Within r²SCAN, SrZn2AsP (I4mm) is found to have a D_calc of 5.16 g/cm^3, a formation energy ΔE_cp relative to the most competing phases of 86 meV/atom and a cohesive energy of the solid of 2.94 eV per atom.
When BaMoO3 (perovskite type, Pm-3m) is measured, the density is 7.079 g/cm³ (X-ray cell volume). Within r²SCAN, cubic BaMoO3 (No. 201) is found to have a D_calc of 6.42 g/cm^3, a formation energy ΔE_cp relative to the most competing phases of 161 meV/atom, a cohesive energy of the solid of 5.72 eV per atom and a DOS at E_F of 0.12 per eV per atom.
Mg2NiP2 (P3) was studied in r2SCAN+rVV10, where its D_calc equals 3.20 g/cm^3, its formation energy ΔE_cp relative to the most competing phases equals 80 meV/atom, its cohesive energy of the solid equals 3.76 eV per atom and its DOS at E_F equals 0.18 per eV per atom.
rhombohedral Ba2ThSnO6 (No. 148) was studied in r²SCAN, where its D_calc equals 7.38 g/cm^3, its formation energy ΔE_cp relative to the most competing phases equals 28 meV/atom and its cohesive energy of the solid equals 6.09 eV per atom.
Ni3HfO5 (P21/m) was studied in r2SCAN+U, where its D_calc equals 7.66 g/cm^3 and its formation energy ΔE_cp relative to the most competing phases equals 56 meV/atom.
Lu2ZnO4 (Cmc21) was studied in r²SCAN, where its D_calc equals 9.57 g/cm^3, its formation energy ΔE_cp relative to the most competing phases equals 134 meV/atom and its cohesive energy of the solid equals 6.16 eV per atom.
Within r2SCAN+U, Cu3ScO6 (Cmmm) is found to have a D_calc of 5.41 g/cm^3 and a formation energy ΔE_cp relative to the most competing phases of 123 meV/atom.
Within r²SCAN, CaMgRh2O5 (C2/m) is found to have a D_calc of 6.06 g/cm^3, a formation energy ΔE_cp relative to the most competing phases of 55 meV/atom and a cohesive energy of the solid of 5.11 eV per atom.
orthorhombic MnRu3Ge6 (No. 27) was studied in r²SCAN, where its D_calc equals 8.62 g/cm^3, its formation energy ΔE_cp relative to the most competing phases equals 78 meV/atom, its cohesive energy of the solid equals 4.74 eV per atom and its DOS at E_F equals 0.06 per eV per atom.
hexagonal AlMo4N5 (No. 186) was studied in r²SCAN, where its D_calc equals 8.24 g/cm^3, its formation energy ΔE_cp relative to the most competing phases equals 94 meV/atom, its cohesive energy of the solid equals 5.67 eV per atom and its DOS at E_F equals 0.32 per eV per atom.
Within r²SCAN, tetragonal CaMo4Au2 (No. 99) is found to have a D_calc of 10.20 g/cm^3, a formation energy ΔE_cp relative to the most competing phases of 314 meV/atom, a cohesive energy of the solid of 4.51 eV per atom and a DOS at E_F of 0.79 per eV per atom.
Within r2SCAN+U, orthorhombic CuMn3O4 (No. 65) is found to have a D_calc of 5.70 g/cm^3, a formation energy ΔE_cp relative to the most competing phases of 142 meV/atom and a DOS at E_F of 0.02 per eV per atom.
Within r2SCAN+rVV10, trigonal PtInS4 (No. 143) is found to have a D_calc of 5.37 g/cm^3 and a formation energy ΔE_cp relative to the most competing phases of 43 meV/atom.
KBaSr4Ti4V2N12 (P4mm) was studied in r²SCAN, where its D_calc equals 4.70 g/cm^3, its cohesive energy of the solid equals 5.41 eV per atom and its DOS at E_F equals 0.077 per eV per atom.
Within r2SCAN+rVV10, monoclinic ZnNiSb2S5 (No. 14) is found to have a D_calc of 4.50 g/cm^3, a formation energy ΔE_cp relative to the most competing phases of 57 meV/atom and a cohesive energy of the solid of 3.51 eV per atom.
cubic Lu3CdN (No. 221) was studied in r²SCAN, where its D_calc equals 10.62 g/cm^3, its cohesive energy of the solid equals 4.77 eV per atom and its DOS at E_F equals 0.14 per eV per atom.
Within r²SCAN, trigonal LaSc2N3 (No. 147) is found to have a D_calc of 5.31 g/cm^3, a formation energy ΔE_cp relative to the most competing phases of 108 meV/atom, a cohesive energy of the solid of 6.25 eV per atom and a DOS at E_F of 0.03 per eV per atom.
Within r²SCAN, tetragonal Sc3MgSi (No. 129) is found to have a D_calc of 2.75 g/cm^3, a formation energy ΔE_cp relative to the most competing phases of 150 meV/atom, a cohesive energy of the solid of 3.99 eV per atom and a DOS at E_F of 0.80 per eV per atom.
Within r²SCAN, rhombohedral CsBeVS3 (No. 160) is found to have a D_calc of 3.95 g/cm^3, a formation energy ΔE_cp relative to the most competing phases of 157 meV/atom, a cohesive energy of the solid of 4.19 eV per atom and a DOS at E_F of 0.11 per eV per atom.
tetragonal AuGaZrO4 (No. 129) was studied in r²SCAN, where its D_calc equals 6.48 g/cm^3, its formation energy ΔE_cp relative to the most competing phases equals 247 meV/atom, its cohesive energy of the solid equals 5.45 eV per atom and its DOS at E_F equals 0.08 per eV per atom.
Within PBEsol, hexagonal TiTa2V2C4As (No. 194) is found to have a D_calc of 9.58 g/cm^3, a formation energy ΔE_cp relative to the most competing phases of -2 meV/atom and a DOS at E_F of 0.27 per eV per atom.
HfO(NO3)2 (R-3) was studied in r2SCAN+rVV10, where its D_calc equals 3.85 g/cm^3, its formation energy ΔE_cp relative to the most competing phases equals 39 meV/atom and its cohesive energy of the solid equals 4.91 eV per atom.
ScAuGe (Pnma) was studied in r2SCAN+D4, where its D_calc equals 9.68 g/cm^3 and its DOS at E_F equals 0.119 per eV per atom.
Within r2SCAN+U, orthorhombic IrV2O5 (No. 31) is found to have a D_calc of 7.49 g/cm^3, a formation energy ΔE_cp relative to the most competing phases of 59 meV/atom and a DOS at E_F of 0.17 per eV per atom.